DFT results

CoPd4In intermetallic (space group Cmmm), fixed AuPd4In cell / DFT-r2SCAN / net moment 0.42 μB per atom
molybdenum manganese arsenide (MoMnAs) (space group P4/nmm), -1.5% axial strain in the [100] direction / DFT-r2SCAN / net moment 0.00 μB per atom
Fe-langasite Sr3Fe3Si2SbO14, uud state / DFT-PBEsol / net moment 0.22 μB per atom
VIr intermetallic (space group Pm-3m) / DFT (LDA) / net moment 0.48 μB per atom
NiGa2S4 (space group C2/m), -4.5% biaxial strain in the (001) plane / DFT (LDA) / net moment 0.00 μB per atom
ErSeI (space group Pmmn), +0.5% biaxial strain parallel to (001) / HSE06+D3(BJ) (remark: not the ground state) / net moment 1.00 μB per atom
nickel molybdenum tungsten oxide (Ni4Mo3WO16) (space group C2) / DFT-PBEsol / net moment 0.33 μB per atom
lutetium neodymium oxide (LuNdO2) (space group R-3m), fixed GdNdO2 cell / DFT-HSE06 / net moment 0.88 μB per atom
cesium lithium manganese chloride (Cs2LiMnCl6) (space group Fm-3m) / PBEsol+SOC / net moment 0.40 μB per atom
strontium osmium bismuth oxide (Sr2OsBiO6) (space group R-3) / DFT-r2SCAN / net moment 0.30 μB per atom
iron palladium antimonide (FePd5Sb) (space group P4/mmm) / mBEEF / net moment 0.00 μB per atom
MnRuSi2 (space group P21) / DFT-PBEsol / net moment 0.22 μB per atom